Calculated properties

We ran r2SCAN on SrCrNiP2(100) surface (space group I-4m2, No. 119) (film 11.4 angstroms in thickness) and found that its calculated E_gap is 0.0 eV.
We ran r2SCAN on Sc-site Zr in ScTe (space group P63/mmc, No. 194) (substituted fraction x = 1/16) and found that its a is 4.122 Å, its lattice parameter c is 13.78 Å, its average distance from the impurity site to the 6 nearest atoms is 2.978 Å and its per-atom volume change ΔV/V0 is -0.154 %.
We ran PBEsol on YScCu2O4(11-20) surface (space group P-3m1, No. 164) (film 6.7 angstroms in thickness) and found that its calculated minimum direct band gap is 2.197 eV.
When Ti-site Al in TiS3 (space group P21/m, No. 11) (substituted fraction x = 1/8) is calculated with SevenNet-0+D3(BJ) (machine-learned potential), the energy of substitution is 2.1 eV.
We ran r2SCAN on La-site Ra in LaCuO3 (space group R-3c, No. 167) (12.5% Ra doping) and found that its a is 5.484 Å, its lattice parameter c is 13.31 Å, its average distance from the impurity site to the 9 nearest atoms is 2.818 Å and its per-atom volume change ΔV/V0 is 0.915 %.
When a (001) film of Ca4Sn2N (thickness ≈ 7 Å, indices referred to the ordered cell, Cd substituted for the outermost Ca) is calculated with PBEsol, the mean density of states in a window of roughly ±0.2 eV centred on EF is 0.368 states/eV per atom.
When Zr substituting for Sc in YScRhNi (space group F-43m) (1 in 8) is calculated with HSE06, the mean density of states in a window of roughly ±0.4 eV centred on EF is 0.504 states/eV per atom.
When Y2IrPd3Ga4 (space group P-4m2) is calculated with LDA, the mean density of states in a window of roughly ±0.4 eV centred on EF is 0.548 states/eV per atom.
When Zr-site Hf in ZrAuIn (space group P63mc, No. 186) (substituted fraction x = 1/12) is calculated with r2SCAN, the a is 4.590 Å, the lattice parameter c is 6.922 Å, the average distance from the impurity site to the 14 nearest atoms is 3.219 Å and the per-atom volume change ΔV/V0 is -0.099 %.
When Hf4Pd2Ag3Au3 (space group I4mm, No. 107) is calculated with optPBE-vdW, the formation enthalpy is -0.5 eV atom⁻¹.
When Sr-site Ca (15-fold site) in Sr3PtSn3 (space group P-1, No. 2) (substituted fraction x = 1/12) is calculated with PBEsol, the mean density of states in a window of roughly ±0.4 eV centred on EF is 0.436 states/eV per atom.
We ran PBEsol on Sr-site Y in ordered Ba0.5Sr0.25Ca0.25 (space group P4/mmm, No. 123) (substituted fraction x = 1/8) and found that its mean density of states in a window of roughly ±0.4 eV centred on EF is 1.489 states/eV per atom.